First-principles data

TiSi (space group Pnma, No. 62), randomly located oxygen interstitial defects (O_i), concentration of 6.2 per 100 host sites / GGA-PBEsol / typical spacing from one oxygen atom to the closest other oxygen atom: 3.88 angstrom / typical distance d(O–Si) to the closest Si atom: 1.71 angstrom / typical distance d(O–Ti) to the closest Ti atom: 1.98 angstrom / typical spacing from one silicon atom to the closest other silicon atom: 2.40 angstrom / typical distance d(Si–Ti) to the closest Ti atom: 2.55 angstrom / typical spacing from one titanium atom to the closest other titanium atom: 3.18 angstrom
W (space group Im-3m, No. 229), randomly located oxygen interstitial defects (O_i), concentration of 6.0 per 100 host sites / GGA-PBEsol / typical spacing from one oxygen atom to the closest other oxygen atom: 3.69 angstrom / typical distance d(O–W) to the closest W atom: 1.96 angstrom / typical spacing from one tungsten atom to the closest other tungsten atom: 2.66 angstrom
CuAl2 (space group I4/mcm, No. 140), randomly located oxygen interstitial defects (O_i), concentration of 6.2 per 100 host sites / GGA-PBEsol / typical spacing from one oxygen atom to the closest other oxygen atom: 4.70 angstrom / typical distance d(O–Cu) to the closest Cu atom: 3.09 angstrom / typical distance d(O–Al) to the closest Al atom: 1.89 angstrom / typical spacing from one copper atom to the closest other copper atom: 2.38 angstrom / typical distance d(Cu–Al) to the closest Al atom: 2.52 angstrom / typical spacing from one aluminum atom to the closest other aluminum atom: 2.70 angstrom
Al (space group Fm-3m, No. 225), randomly located oxygen interstitial defects (O_i), concentration of 12.0 per 100 host sites / GGA-PBEsol / typical spacing from one oxygen atom to the closest other oxygen atom: 3.07 angstrom / typical distance d(O–Al) to the closest Al atom: 1.88 angstrom / typical spacing from one aluminum atom to the closest other aluminum atom: 2.78 angstrom
amorphous Mo80O20, melt-quenched / GGA-PBEsol (remark: a learned potential made the glass) / representative O-to-nearest-O distance: 2.55 angstrom / characteristic distance from O to its nearest Mo neighbour: 2.04 angstrom / representative Mo-to-nearest-Mo distance: 2.53 angstrom
TaSi2 (space group P6222, No. 180), randomly located oxygen interstitial defects (O_i), concentration of 12.2 per 100 host sites / GGA-PBEsol (remark: the interstitials may not be on their most stable site) / typical spacing from one oxygen atom to the closest other oxygen atom: 2.50 angstrom / typical distance d(O–Ta) to the closest Ta atom: 2.07 angstrom / typical distance d(O–Si) to the closest Si atom: 1.70 angstrom / typical spacing from one tantalum atom to the closest other tantalum atom: 3.19 angstrom / typical distance d(Ta–Si) to the closest Si atom: 2.58 angstrom / typical spacing from one silicon atom to the closest other silicon atom: 2.51 angstrom
Al3Nb (space group I4/mmm, No. 139), randomly located oxygen interstitial defects (O_i), 6.2 point defects per 100 sites of the D0₂₂ lattice / GGA-PBEsol / typical spacing from one oxygen atom to the closest other oxygen atom: 3.54 angstrom / typical distance d(O–Nb) to the closest Nb atom: 2.18 angstrom / typical distance d(O–Al) to the closest Al atom: 1.90 angstrom / typical spacing from one niobium atom to the closest other niobium atom: 3.81 angstrom / typical distance d(Nb–Al) to the closest Al atom: 2.70 angstrom / typical spacing from one aluminum atom to the closest other aluminum atom: 2.69 angstrom
Ta (space group Im-3m, No. 229), randomly located oxygen interstitial defects (O_i), concentration of 3.0 per 100 host sites / GGA-PBEsol / typical spacing from one oxygen atom to the closest other oxygen atom: 4.55 angstrom / typical distance d(O–Ta) to the closest Ta atom: 2.02 angstrom / typical spacing from one tantalum atom to the closest other tantalum atom: 2.80 angstrom